With HSE06, we obtain for Zn2Te3O8 [C2/c] an electronic permittivity of 3.85, a refractive index of 1.96, a birefringence of 0.239, a reflectance below the gap of 0.105 and an electronic polarisability of 22.4 Å³ per formula unit.
Calculations on GeAsTe3 [P-31m] with r2SCAN and r2SCAN+rVV10 yield an electronic permittivity of 19.7, an ionic permittivity of 50.4, a refractive index of 4.44, a birefringence of 1.442, a reflectance below the gap of 0.400 and an electronic polarisability of 31.3 Å³ per formula unit.
With HSE06, we obtain for AgCu2TaS4 [P-42m] an electronic permittivity of 4.85, a refractive index of 2.20, a birefringence of 0.087, a reflectance below the gap of 0.141 and an electronic polarisability of 24.6 Å³ per formula unit.
With r2SCAN and HSE06, we obtain for Ca6FeN5 [P63/mcm] an electronic permittivity of 5.24, an ionic permittivity of 8.30, a refractive index of 2.29, a birefringence of 0.179, a reflectance below the gap of 0.154 and an electronic polarisability of 28.4 Å³ per formula unit.
With HSE06, we obtain for AgRh(PO4)2 [P-1] an electronic permittivity of 5.21, a refractive index of 2.28, a birefringence of 0.456, a reflectance below the gap of 0.153 and an electronic polarisability of 20.2 Å³ per formula unit.
Calculations on ZnVO(PO4) [C2/c] with r2SCAN+U and HSE06 yield an electronic permittivity of 3.39, a refractive index of 1.84, a birefringence of 0.180, a reflectance below the gap of 0.088, an electronic polarisability of 9.73 Å³ per formula unit and a highest polar longitudinal frequency of 1150 cm-1.
With HSE06, we obtain for SrSi7N10 [Pc] an electronic permittivity of 3.85, a refractive index of 1.96, a birefringence of 0.017, a reflectance below the gap of 0.105 and an electronic polarisability of 24.7 Å³ per formula unit.
Calculations on KHoBeF6 [P21/m] with HSE06 yield an electronic permittivity of 2.08, a refractive index of 1.44, a birefringence of 0.017, a reflectance below the gap of 0.033 and an electronic polarisability of 7.32 Å³ per formula unit.
Calculations on La3Ga3Al2SnO14 [P321] with r2SCAN yield an electronic permittivity of 3.66, a refractive index of 1.91, a birefringence of 0.002, a reflectance below the gap of 0.098, an electronic polarisability of 33.9 Å³ per formula unit and a highest polar longitudinal frequency of 840 cm-1.
With r2SCAN and r2SCAN+rVV10, we obtain for NdBr3 [Cmcm] an electronic permittivity of 4.20, an ionic permittivity of 4.04, a refractive index of 2.05, a birefringence of 0.214, a reflectance below the gap of 0.118 and an electronic polarisability of 14.7 Å³ per formula unit.
Calculations on In7IrVO8 [F-43m] with HSE06 yield an electronic permittivity of 6.18, a refractive index of 2.49, a birefringence of 0.000, a reflectance below the gap of 0.182 and an electronic polarisability of 39.9 Å³ per formula unit.
Calculations on CaY2O4 [Fd-3m] with HSE06 yield an electronic permittivity of 3.28, a refractive index of 1.81, a birefringence of 0.000, a reflectance below the gap of 0.083 and an electronic polarisability of 11.4 Å³ per formula unit.
With HSE06, we obtain for Ba4MnTaO8 [Cmmm] an electronic permittivity of 4.14, a refractive index of 2.04, a birefringence of 0.060, a reflectance below the gap of 0.116 and an electronic polarisability of 27.1 Å³ per formula unit.
Calculations on AgNbWO6 [P-31c] with r2SCAN (remark: has imaginary modes) yield an electronic permittivity of 5.78, a refractive index of 2.40, a birefringence of 0.365, a reflectance below the gap of 0.170, an electronic polarisability of 17.4 Å³ per formula unit and a highest polar longitudinal frequency of 705 cm-1.
With HSE06, we obtain for LiTaO3 [P-1] an electronic permittivity of 3.43, a refractive index of 1.85, a birefringence of 0.293, a reflectance below the gap of 0.089 and an electronic polarisability of 6.55 Å³ per formula unit. Experiment gives LiTaO3 (R3c) an electronic permittivity of 4.5 (single crystal, in the basal plane, 300 K, infrared reflectivity fit), a refractive index of 2.18 (single crystal, at 633 nm, listed as n0) and a size of the birefringence of 0.006 (single crystal, at 589 nm).
Calculations on LaPdF6 [P-1] with HSE06 yield an electronic permittivity of 2.92, a refractive index of 1.71, a birefringence of 0.170, a reflectance below the gap of 0.068 and an electronic polarisability of 10.1 Å³ per formula unit.
Calculations on In2VTe4 [P-3m1] with r2SCAN+rVV10 and PBEsol+U yield an electronic permittivity of 9.91, an ionic permittivity of 2.18, a refractive index of 3.15, a birefringence of 0.079, a reflectance below the gap of 0.268 and an electronic polarisability of 41.2 Å³ per formula unit.
Calculations on mcconnellite (CuCrO2) with r2SCAN+U and HSE06 yield an electronic permittivity of 5.64, an ionic permittivity of 2.85, a refractive index of 2.37, a birefringence of 0.269, a reflectance below the gap of 0.166 and an electronic polarisability of 6.32 Å³ per formula unit.
With HSE06, we obtain for Ga4SnO8 [C2/m] an electronic permittivity of 3.48, a refractive index of 1.86, a birefringence of 0.080, a reflectance below the gap of 0.091 and an electronic polarisability of 16.2 Å³ per formula unit.
With HSE06, we obtain for SrZnHf2N4 [Cmcm] an electronic permittivity of 7.11, a refractive index of 2.67, a birefringence of 0.159, a reflectance below the gap of 0.207 and an electronic polarisability of 16.6 Å³ per formula unit.
With HSE06, we obtain for BaSr2F6 [I4/mmm] an electronic permittivity of 2.14, a refractive index of 1.46, a birefringence of 0.002, a reflectance below the gap of 0.035 and an electronic polarisability of 10.3 Å³ per formula unit.
With HSE06, we obtain for Hg3SiS2F6 [P-3m1] an electronic permittivity of 3.59, a refractive index of 1.90, a birefringence of 0.294, a reflectance below the gap of 0.096 and an electronic polarisability of 22.5 Å³ per formula unit.
Calculations on tetragonal SrC2 [I4/mmm] with r2SCAN yield an electronic permittivity of 3.36, an ionic permittivity of 5.63, a refractive index of 1.83, a birefringence of 0.182, a reflectance below the gap of 0.087 and an electronic polarisability of 6.02 Å³ per formula unit.
With HSE06, we obtain for Rb4Nb2Si8O23 [P-1] an electronic permittivity of 2.61, a refractive index of 1.61, a birefringence of 0.022, a reflectance below the gap of 0.055 and an electronic polarisability of 45.6 Å³ per formula unit.